Ga3AlN4 (P3m1), neutral missing gallium atom (v_Ga) (site 3 of 3), 32-site supercell by LDA => mean outward shift of the defect site's first shell of neighbours 0.173 Å, largest shift of a host atom 0.198 Å
magnesium chloride (P42/mnm), neutral missing magnesium atom (v_Mg), -1% biaxial strain in the (001) plane, 24-atom supercell by PBE => mean outward shift of the defect site's first shell of neighbours 0.065 Å, largest shift of a host atom 0.091 Å